Computed values

OH-terminated amorphous SiO2 (4.1 OH nm⁻²), ZrCl4 adsorbed, A = 1.45 nm² per cell by rev-vdW-DF2//r2SCAN+rVV10 (remark: not checked against measurements; one patch of a glass that a learned potential made; the slab has a lower form) => molecular adsorption energy (negative if bound) -1.04 eV
clean (110) surface of tungsten, trimethylamine adsorbed, A = 1.13 nm² per cell by r2SCAN+rVV10 => molecular adsorption energy (negative if bound) -1.43 eV
pristine TiN(100), RuO4 adsorbed on a full inhibitor layer of HCOOH (bound by HCOOH → CHO2* + ½ H2; 5.6 per nm²), less one molecule per cell,, A = 1.78 nm² per cell by optB88-vdW//r2SCAN+rVV10 (remark: not checked against measurements) => molecular adsorption energy (negative if bound) -4.17 eV
clean (110) surface of molybdenum, MoCl5 adsorbed on a full inhibitor layer of isopropanol (bound by iPrOH → C3H7O* + ½ H2; 3.9 per nm²), less one molecule per cell,, A = 1.54 nm² per cell by r2SCAN+rVV10 (remark: not checked against measurements; the inhibitors move aside, over an unknown barrier) => molecular adsorption energy (negative if bound) -5.46 eV
OH-terminated amorphous Al2O3 (7.2 OH nm⁻²), isopropanol adsorbed, A = 1.11 nm² per cell by HSE06-D3(BJ)//r2SCAN+rVV10 (remark: not checked against measurements; one patch of a glass that a learned potential made; the slab has a lower form) => molecular adsorption energy (negative if bound) -1.19 eV
bare Cu(111), tricarbonyl(trimethylenemethane)ruthenium adsorbed on a full inhibitor layer of 1-hexyne (bound by BuCCH → C6H9* + ½ H2; 6.1 per nm²), less one molecule per cell,, 1.48 nm² cell by r2SCAN+rVV10 (remark: not checked against measurements) => molecular adsorption energy (negative if bound) -0.49 eV
amorphous Ta2O5 (4.7 OH/nm²) after the reaction Mo(CO)6 → Mo(CO)5* + CO, H2 adsorbed, A = 1.27 nm² per cell by ωB97M-V//r2SCAN+rVV10 (remark: not checked against measurements; one patch of a glass that a learned potential made; the slab has a lower form) => molecular adsorption energy (negative if bound) -0.18 eV
β-Si3N4(0001) with 6.0 OH/nm² and 6.0 NH/nm², tetrakis(tert-butoxo)hafnium adsorbed, A = 1.50 nm² per cell by optB88-vdW//r2SCAN+rVV10 (remark: not checked against measurements; the slab has a lower form) => molecular adsorption energy (negative if bound) -1.35 eV
OH-terminated amorphous HfO2 (6.7 OH nm⁻²), trichloro(cyclopentadienyl)hafnium adsorbed on a full inhibitor layer of (dimethylamino)trimethylsilane (bound by SiMe3(NMe2) + H* → SiC3H9* + C2H7N; 2.5 per nm²), A = 1.19 nm² per cell by rev-vdW-DF2//r2SCAN+rVV10 (remark: not checked against measurements; one patch of a glass that a learned potential made) => molecular adsorption energy (negative if bound) -0.63 eV
hydroxylated monoclinic ZrO2(-111), with 4.5 bridging OH per nm², bis(ethylcyclopentadienyl)ruthenium adsorbed on a full inhibitor layer of ethanol (bound by EtOH + OH* → C2H5O* + H2O; 4.5 per nm²), less one molecule per cell,, 1.33 nm² cell by HSE06-D3(BJ)//r2SCAN+rVV10 (remark: not checked against measurements) => molecular adsorption energy (negative if bound) -1.01 eV
clean (0001) surface of ruthenium, pivalic acid adsorbed, A = 1.01 nm² per cell by RPBE//r2SCAN+rVV10 (remark: not checked against measurements) => molecular adsorption energy (negative if bound) -0.14 eV